rhombohedral CaLa2TiO6 (space group R-3) | r2SCAN | absolute value of eQV_zz/h at the lanthanum nucleus: 87.3 MHz | frequency of the uppermost La NQR line: 18.7 MHz | electric field gradient Vzz at Ti: 0.127 ×10²¹ V/m² | EFG asymmetry (Ti): 0.00 | absolute value of eQV_zz/h at the titanium nucleus: 0.759 MHz | frequency of the uppermost Ti NQR line: 0.163 MHz
monoclinic Tl2AcScTe4 (space group P2/m) | r2SCAN+rVV10 | mean Bader atomic volume of thallium: 32.8 Å³ | mean Bader atomic volume of scandium: 12.8 Å³ | mean Bader atomic volume of actinium: 26.9 Å³ | mean Bader atomic volume of tellurium: 44.7 Å³
tetragonal SrPtZnSi2 (space group I-4m2) | r2SCAN | real part of the dielectric function at 633 nm: 5.3 | imaginary dielectric function ε2(633 nm): 9.5
orthorhombic Hf6MoIr5 (space group Cmmm) | r2SCAN | bare Drude plasma energy: 5.05 eV | smallest eigenvalue of the unscreened plasma frequency tensor: 4.70 eV | lowest plasmon excitation energy: 15.92 eV | solar energy absorption of an opaque layer: 44 % | daylight transmittance of a 10 nm film: 23 % | width of the hyperbolic region: 0.00 eV
cubic Y12Cu6Sn (space group Im-3) | r2SCAN | absorption cross section per unit volume of a small sphere in water from 400 to 700 nm: 22 μm²/μm³ | absorption cross section per unit volume of a small sphere in water from 700 to 1350 nm: 5.9 μm²/μm³
orthorhombic Hf5MnCo6 (space group Immm) | r2SCAN+SOC | magnetocrystalline anisotropy constant: 0.081 MJ/m³ | MCA energy: 0.013 meV per magnetic atom | spin-only magnetisation: 0.58 T
rhombohedral Au2BiSb2 (space group R-3m) | r2SCAN+rVV10 | shear modulus of elasticity: 7.2 GPa | Young's modulus: 21.0 GPa | negative ratio of transverse to axial strain: 0.45 | density: 10.4 g/cm³ | B: 75.1 GPa | Ranganathan–Ostoja-Starzewski anisotropy index: 14
triclinic C16H10Br2O3 (space group P-1) | r2SCAN+rVV10 | electron effective mass: 6.20 m0
monoclinic AcNpN2I (space group P21/m) | r2SCAN+rVV10 | calculated energy band gap: 0.5 eV
Fe3SnV2(PO4)6 (space group P1) | r2SCAN+U | volume scaling exponent of the magnetic moment: 0.11 | B: 149 GPa
orthorhombic RbCu2I3 (space group Cmcm) | HSE06 | calculated minimum direct band gap: 3.59 eV | calculated fundamental gap including spin–orbit effects: 3.38 eV | calculated min. direct gap (incl. SOC): 3.38 eV
monoclinic CuCoSe4 (space group P21/c) | HSE06 | calculated energy band gap: 0.0 eV
Hf2MoC3 (space group P-3m1) | r2SCAN | calculated energy band gap: 0.0 eV
C4H9FeN2O2S (space group C2/m) | r2SCAN+rVV10 | hole effective mass mh* at 19° from the (001) normal: 22 m0 | effective hole mass parallel to b: 29 m0
tetragonal AcMgSnH (space group P4/nmm) | r2SCAN | total DOS at the Fermi energy calculated with SOC: 0.04 per eV per atom
monoclinic Ba3ZnIn3 (space group C2/m) | r2SCAN | electric field gradient Vzz at Zn: -3.39 ×10²¹ V/m² | EFG asymmetry (Zn): 0.82 | absolute value of eQV_zz/h at the zinc nucleus: 10.0 MHz | frequency of the uppermost Zn NQR line: 2.73 MHz
orthorhombic Mg3TiO2(BO3)2 (space group Pmc21) | r2SCAN shifted to the HSE06 gap | lowest photon energy with direct absorption coefficient α_dir ≥ 1 μm⁻¹: 4.22 eV | calculated absorption onset relative to the band gap: 0.07 eV | lowest photon energy with direct absorption coefficient α_dir ≥ 10 μm⁻¹: 4.58 eV | 589 nm absorption coefficient due to k-conserving transitions: 0.00 per μm | photovoltaic efficiency limit of a 0.5 μm film from direct optical transitions: 0.0 %
LaRhPdIn (space group P-6m2) | r2SCAN | width of the hyperbolic region: 0.00 eV | average imaginary part of the interband relative permittivity (800–2500 nm): 36
monoclinic CuHP2O6 (space group C2/c) | r2SCAN+rVV10 | mean Bader atomic volume of copper: 15.9 Å³ | mean Bader atomic volume of hydrogen: 1.0 Å³ | mean Bader atomic volume of phosphorus: 2.8 Å³ | mean Bader atomic volume of oxygen: 15.2 Å³
KZnAuTe2 (space group Cmme) | r2SCAN+rVV10 | V/N: 31 Å³ per atom
monoclinic C6H6N2OS2 (space group P21) | HSE06 | calculated energy band gap: 2.6 eV
C6H4HgN4S2 (space group C2/c) | r2SCAN+rVV10 | conduction-band effective mass at 7° from the normal to the (001) plane: 3.0 m0 | electron effective mass along [010]: 6.3 m0 | electron m* at 7° relative to the a axis: 6.5 m0
orthorhombic Mg2Ir2Ge (space group Immm) | r2SCAN | R at λ = 450 nm: 42 % | R at λ = 550 nm: 49 % | R at λ = 633 nm: 52 % | R at λ = 650 nm: 53 %
ScPSe (space group P4/nmm) | r2SCAN | electric field gradient Vzz at Sc: 2.05 ×10²¹ V/m² | EFG asymmetry (Sc): 0.00 | absolute value of eQV_zz/h at the scandium nucleus: 10.9 MHz | frequency of the uppermost Sc NQR line: 2.33 MHz | electric field gradient Vzz at P: -12.8 ×10²¹ V/m² | EFG asymmetry (P): 0.00
trigonal Ba2YCo2F11 (space group P32) | r2SCAN+U shifted to the HSE06 gap | static refractive index n(0): 1.54 | electronic contribution to the dielectric constant: 2.38 | real part of the complex refractive index at 589 nm: 1.55 | long-wavelength Δn: 0.002 | 589 nm birefringence: 0.002 | Abbe coefficient: 81
orthorhombic Ta6W5Mn (space group Immm) | r2SCAN | V/N: 17 Å³ per atom
monoclinic Y4Ir2InGe4 (space group C2/m) | r2SCAN | Ir–Ge nearest-neighbor distance: 2.49 angstrom | In–Ge nearest-neighbor distance: 2.85 angstrom | Y–Ge nearest-neighbor distance: 2.93 angstrom
Na3Sr3SbAs2 (space group P-62m) | r2SCAN+rVV10 shifted to the HSE06 gap | ordinary refractive index at 589 nm: 3.45 | refractive index nc at 589 nm: 3.43
C4H6Ag2F6O7S2 (space group P-1) | r2SCAN+rVV10 | elastic tensor component C45: 1.2 GPa | elastic tensor component C46: 1.5 GPa | elastic tensor component C56: -0.7 GPa
LaSc2Zr (space group R3m) | r2SCAN | electronic density of states at the Fermi level N(EF): 1.07 per eV per atom
orthorhombic LaSnSb (space group Cmcm) | r2SCAN+rVV10 | R at λ = 450 nm: 52 % | R at λ = 550 nm: 59 % | R at λ = 633 nm: 58 % | R at λ = 650 nm: 57 %
hexagonal ordered Cs2.5Rb0.5Bi (space group P-6m2) | r2SCAN+rVV10 | 6p orbital population per Bi atom (occupied states): 4.7 | occupied Bi 6p band centre relative to the VBM: -0.45 eV